Simulation summary

FrPbBi in Imm2 was studied in DFT-HSE06, where its calculated VBM–CBM gap equals 0.96 eV. Within SOGGA, an InSnSb(112̄0) slab in P6₃mc (film 4.2 angstroms in thickness) (remark: doubtful) is found to have a DOS near E_F (about ±0.2 eV) of 0.448 states/eV per atom. Within MACE-MPA-0 (machine-learned potential), KI₂ in C2/m is found to have a heat of formation of -1.17 eV/atom. Within r²SCAN+rVV10, a SrCuNiF₆(100) slab in C2 (film 10.8 angstroms in thickness) is found to have a surface formation energy of 0.66 J/m².